| Compound | Space group | Case | Method | Remark | Result |
|---|---|---|---|---|---|
| Ga$_4$PdPtSc$_2$ | - | (010)-cut slab, approximately 8 Å thick, indexed in the unit cell of the ordered structure | HISS | doubtful: this k-mesh is coarse for a metal | work function φ 4.44 eV |
| Pd$_{12}$PtCuVTa | Immm, no. 71 | - | BEEF-vdW | - | density of states within about 0.4 eV of the Fermi energy 0.885 states/eV per atom |
| PtMgAs | F-43m, no. 216 | neutral vacancy on the Mg sublattice, 48-site supercell, all Δμ = 0 relative to the elemental phases | mBEEF | doubtful: it includes the strain energy of another functional's geometry | E$_f$ 1.68 eV |
| Hf | Im-3m, no. 229 | - | MS0 | - | density of states within about 0.4 eV of the Fermi energy 1.758 states/eV per atom |
| Mo$_4$Ti | R-3m, no. 166 | (0001) surface plane, 4.5 Å thick layer | optB86b-vdW | - | density of states within about 0.2 eV of the Fermi energy 1.393 states/eV per atom |
| Ca3RhZn3 | P-1 | Ga substituting for Zn (3-fold site), 1 in 12 | HSE06 hybrid DFT | - | substitutional energy -0.61 eV |
| Ni$_7$Mo | P-6m2, no. 187 | neutral Mo-on-Ni antisite defect (site 3 of 3), 24-site supercell | vdW-DF3-opt2 | - | density of states within about 0.4 eV of the Fermi energy 1.300 states/eV per atom |
| Sc$_2$TeSeCl$_2$ | C2/c, no. 15 | - | mBJ | - | calculated band-gap energy 1.58 eV |